Within HSE06, Sn7CuO8 in Cm is found to have a magnetic moment of 0.06 Bohr magnetons per atom.
WO3 in Pm-3m (-3% uniaxial strain along [110], other dimensions held) was studied in B3LYP, where its calculated bandgap equals 2.02 eV. Measurements on unstrained WO3 (P21/c) find a band gap of 2.6 eV.